Computed values

We ran r2SCAN+rVV10 on a single Zr adatom on Al(100) and found that its d_TS(ad–Al), shortest, lowest-barrier hop is 2.55 Å, its transition-state height above the clean surface's topmost atom, for the lowest-barrier hop is 1.42 Å and its magnitude of the adatom's Hirshfeld magnetic moment (spin only) at the easiest hop's transition state is 0.00 μ_B.